| Crystal | Symmetry | Theory | ΔEf [eV atom⁻¹] |
|---|---|---|---|
| LiScZrS4 | Imma | r2SCAN meta-GGA | -1.93 |